Simulation summary

Crystal, Space group, Case, Functional, Remark, Result
face-centered cubic palladium, -, "point defect Pt_Pd, site fraction 1/27", optB88-vdW, doubtful, N(E) within ~0.4 eV of E_F 1.558 states/eV per atom
ordered Hf₀.₅Ti₀.₅, C2/m, -, DFT (PBE), -, N(E) within ~0.4 eV of E_F 1.199 states/eV per atom; polarization-averaged intraband plasma energy 3.719 eV; mean ρ_0 × λ over crystal directions 12.60 10⁻¹⁶ Ω m²; mixing energy relative to Hf and Ti in the P63/mmc structure 36.69 meV/atom
PtSTe, P3m1, "point defect P_S, site fraction 1/9", PBE+D3(BJ), -, N(E) within ~0.4 eV of E_F 0.264 states/eV per atom
NbSi2, P3112, "Ta substituting for Nb, 1 in 9", r2SCAN meta-GGA, -, N(E) within ~0.4 eV of E_F 0.305 states/eV per atom
PbTaSe₂, P6̄m2, "point defect W_Ta, 25% W doping", DFT (PBEsol), -, N(E) within ~0.4 eV of E_F 0.259 states/eV per atom
Ir₃Ru₇, P3m1, "point defect Mn_Ru (site 6 of 7), 14.3% Mn doping", PW91, -, N(E) within ~0.4 eV of E_F 0.897 states/eV per atom
hexagonal hafnium diboride, -, "point defect Al_B, (0001)-oriented, in-plane biaxial strain of +1.6%, 1 of 16 sites doped", DFT (PBEsol), -, N(E) within ~0.4 eV of E_F 0.090 states/eV per atom
InTaS₂, P3m1, -, DFT-LDA, -, N(E) within ~0.4 eV of E_F 0.346 states/eV per atom
cobalt(II) orthosilicate (Co₂SiO₄), I4₁/amd, "point defect Ga_Si, site fraction 1/4", DFT (PBE), -, N(E) within ~0.4 eV of E_F 0.628 states/eV per atom; spin polarization around the Fermi energy -91.05 %; net spin magnetic moment per cell 25 Bohr magnetons; maximum atom-resolved spin moment 2.566 Bohr magnetons
VTaNbC3, P3m1, "neutral Nb vacancy, 24-atom cell", DFT (PBEsol), -, N(E) within ~0.4 eV of E_F 0.343 states/eV per atom
La2SbBi, R-3m, -, DFT (PBEsol), -, N(E) within ~0.4 eV of E_F 0.210 states/eV per atom
Ni₃CoSi₈, Pmmm, -, r2SCAN meta-GGA, doubtful, N(E) within ~0.4 eV of E_F 0.159 states/eV per atom